Simulation summary

Compound & Symmetry & Functional & Energy difference ΔE with respect to the Ima2 arrangement having 71% dissimilar-atom pairs [meV atom⁻¹] \\
\hline
SnSSe & Pbcm & PBEsol+D3(BJ) & -4.637 \\